compound & case & method & remark & result \\
\hline
Ru(0001)-p(2×2)-O (θ = 1/4, hcp sites) & surface Ru atom (bonded to 9 Ru, and to Cl of the adsorbate; 1.2 Å below the adsorbate-free surface's top heavy atom; one of 3 alike) beside reacted GeCl4 (split into Cl2Ge (on O and Ru) and 2 × Cl (on Ru)), at a coverage of 0.99/nm² & PBEsol ΔSCF on r²SCAN+rVV10 geometries & its lab check passed, but had no case like this; other products may be lower & binding energy Eb of the ruthenium 3d5/2 level with respect to the Fermi energy after calibration to one experimental line 279.72 eV; binding energy offset of the ruthenium 3d5/2 photoemission peak from the substrate's own peak -0.27 eV \\
clean RuAl(110) surface & Ru atom (bonded to 7 C, and to 2 Al of the surface) of intact adsorbed tricarbonyl(1,3-cyclohexadiene)ruthenium, at a coverage of 1.00/nm² & r²SCAN ΔSCF on r²SCAN+rVV10 geometries & its lab check passed, but had no case like this; its calibration, in a metal, may not carry over; less sure for a transition metal in a compound & binding energy Eb of the ruthenium 3d5/2 level with respect to the Fermi energy after calibration to one experimental line 280.28 eV \\